DFT results

Al$_3$Ga$_4$InN$_8$ in Cm, neutral V$_{\mathrm{N}}$ (site 2 of 8), 32-site supercell
functional: HSE06 hybrid DFT
mean outward displacement of first-shell atoms from the defect site: 0.001 Å
max. displacement of host atoms: 0.152 Å

GaNi$_6$Fe in P4/mmm, neutral V$_{\mathrm{Ga}}$, 32-site supercell
functional: r2SCAN meta-GGA
mean outward displacement of first-shell atoms from the defect site: -0.042 Å
max. displacement of host atoms: 0.050 Å

TiTaIr2 in P4/mmm, neutral Ir-on-Ti antisite, 32-atom cell
functional: r2SCAN meta-GGA
mean outward displacement of first-shell atoms from the defect site: -0.015 Å
max. displacement of host atoms: 0.235 Å

Ta2Ni9Al in P4/mmm, neutral Al-on-Ni antisite (site 4 of 4), 48-atom cell
functional: r2SCAN meta-GGA
mean outward displacement of first-shell atoms from the defect site: 0.033 Å
max. displacement of host atoms: 0.122 Å

ordered Zr$_{0.75}$Ti$_{0.25}$Te$_2$ in C2/m, neutral V$_{\mathrm{Zr}}$ (site 1 of 2), 24-site supercell
functional: r2SCAN+D3(BJ)
mean outward displacement of first-shell atoms from the defect site: -0.076 Å
max. displacement of host atoms: 0.249 Å

Ga7AlSe8 in P3m1, neutral Ga vacancy (site 2 of 7), 48-atom cell
functional: r2SCAN+D3(BJ)
mean outward displacement of first-shell atoms from the defect site: -0.592 Å
max. displacement of host atoms: 1.210 Å

RhIr$_2$ in P4/mmm, neutral V$_{\mathrm{Ir}}$ (next to 12 Ir), 54-site supercell
functional: r2SCAN meta-GGA
mean outward displacement of first-shell atoms from the defect site: -0.045 Å
max. displacement of host atoms: 0.057 Å

Cu$_{13}$Pd$_3$ in Amm2, neutral V$_{\mathrm{Pd}}$ (next to 11 Cu and 1 Pd), 32-site supercell
functional: r2SCAN meta-GGA
mean outward displacement of first-shell atoms from the defect site: -0.059 Å
max. displacement of host atoms: 0.086 Å

Co2Pd3 in R-3m, neutral Co vacancy, 35-atom cell
functional: r2SCAN meta-GGA
mean outward displacement of first-shell atoms from the defect site: 0.042 Å

AgLa$_2$Sr in P4mm, neutral V$_{\mathrm{La}}$ (next to 4 Ag, 8 La and 1 Sr), 32-site supercell
functional: r2SCAN meta-GGA
mean outward displacement of first-shell atoms from the defect site: -0.111 Å
max. displacement of host atoms: 2.669 Å

SnNiNb in F$\bar{4}$3m, neutral V$_{\mathrm{Nb}}$, 24-site supercell
functional: r2SCAN meta-GGA
mean outward displacement of first-shell atoms from the defect site: 0.121 Å
max. displacement of host atoms: 0.122 Å

In7As2Sb5 in C2/m, neutral Sb-on-As antisite, 42-atom cell
functional: r2SCAN meta-GGA
mean outward displacement of first-shell atoms from the defect site: 0.137 Å
max. displacement of host atoms: 0.149 Å

VTiHf$_2$O$_8$ in Pmmm, neutral Ti$_{\mathrm{Hf}}$ (site 2 of 2), 36-site supercell
functional: r2SCAN meta-GGA
mean outward displacement of first-shell atoms from the defect site: -0.081 Å
max. displacement of host atoms: 0.105 Å

Sn$_2$Rh$_2$Sr in P4/nmm, neutral V$_{\mathrm{Rh}}$ (5-fold site), 30-site supercell
functional: r2SCAN meta-GGA
mean outward displacement of first-shell atoms from the defect site: -0.043 Å
max. displacement of host atoms: 0.097 Å

TaHf$_3$S$_2$Se$_6$ in P2/m, neutral Se$_{\mathrm{S}}$, 36-site supercell
functional: r2SCAN+D3(BJ)
mean outward displacement of first-shell atoms from the defect site: 0.026 Å
max. displacement of host atoms: 0.028 Å

Zn$_4$CdMgTe$_6$ in P1, neutral V$_{\mathrm{Zn}}$ (site 4 of 4), 36-site supercell
functional: r2SCAN meta-GGA
mean outward displacement of first-shell atoms from the defect site: -0.125 Å
max. displacement of host atoms: 0.189 Å